At the r2SCAN on r2SCAN+rVV10 geometries level, an N atom (bonded to 2 C and Al, and to Ir of the surface; one of 2 alike) of intact adsorbed Al(NMe2)3 on bare Ir(111) (coverage 0.98 per nm²) shows an atoms-in-molecules (AIM) charge on N in the ground state of -1.30 e, a N Bader charge (core-hole state, incl. hole charge) of -1.24 e and an adsorbate's uptake of Bader electrons in response to core ionisation (overstates the charge transfer) of 0.62. At the PBE0-D3(BJ)/SMD//B3LYP-D4 with 12 explicit outer waters level, the reaction [Al(C2H4NO2)(H2O)4]²⁺ + C2H4NO2⁻ ⇌ [Al(C2H4NO2)2(H2O)2]⁺ + 2 H2O in aqueous solution (ligand, in any protonation state: glycinate) (remark: the same calculation in ωB97M-V/SMD missed its lab check; the method's mean absolute error on like measurements is 3.3 log units) shows a log K for binding at 25 °C of 7.8. At the HSE06 hybrid DFT level, Ge on La's site next to N on O's site in hexagonal La2O3 in P-3m1 (charge +1, spin 1/2, on the O site with 4 La at a mean 2.39 Å, about C1 symmetry, nucleus: O with 5 La at 2.41 to 2.90 Å and 1 N at 2.75 Å, 2.75 Å from the atom with the most spin) (remark: this charge is never the stable one) shows a p contribution to the site's PAW-sphere spin magnetisation of 0.100 electrons. At the r2SCAN meta-GGA level, O on C's site next to Sn on C's site in C in Fd-3m (charge -2, C1 but nearly Cs symmetry, local vibrational mode: the only one found about its light atoms, mainly a stretch of C-O) shows a wave number within the harmonic approximation of 1684 cm⁻¹, an ω_harm (¹⁶O→¹⁸O at defect O) of 1639 cm⁻¹ and a harmonic LVM frequency ω with ¹³C instead of ¹²C at one C neighbor 1.26 Å from the defect O atom of 1654 cm⁻¹.